Computed values

According to GGA-PBEsol, SnSi4C5 (I-4m2) (-3% biaxial strain in the (100) plane) has a directionally averaged hole effective mass (harmonic mean) of 0.549 m₀, an elastic strain energy of 33.20 meV atom⁻¹ and a half-trace of the in-plane stress tensor (compression negative) of -16.08 GPa.